With r2SCAN+rVV10, we obtain for the etch step (*O)SiF2(CH3) + HF(g) + NH3(g) → *OH + NH3(g) + SiF3(CH3)(g) (HF breaking the last Si-O back bond, with NH3 as the proton's relay) on hydroxylated (101) face of α-cristobalite (SiO2) bearing 4.9 Q³ silanols per nm² (simulation cell of 1.63 nm²) (remark: not checked against measurements; a proton is already shared or passed in the adsorbed state) a co-adsorption energy of the two reactant molecules (negative if bound) of -1.82 eV.